At the HSE06 level, a random alloy of Hf(S0.2405Te0.7595)2 [P-3m1] shows a least direct gap at the points calculated of 1.35 eV.